First-principles data

| formula | symmetry | system | method | result |
|---|---|---|---|---|
| CeTeCl | P4/nmm | at 300 K | r²SCAN+rVV10 | median mean free path of heat-carrying phonons 11 nm; median heat-carrier speed 2.2 km s⁻¹; median τ of heat-carrying phonons 6.6 ps |
| rhombohedral Sr6BiAl(BO3)6 | R-3 | at 600 K | r²SCAN | κ<sub>lat</sub> 1.1 W/m-K; monoisotopic lattice thermal conductivity 1.1 W/m-K; κ<sub>L</sub> at 100 nm grain size 1.1 W/m-K; lattice thermal diffusivity 0.38 mm²/s; constant-volume heat capacity 2.90 MJ/(m³ K); anharmonic linewidth/frequency (heat-capacity-weighted, %) 6.9 |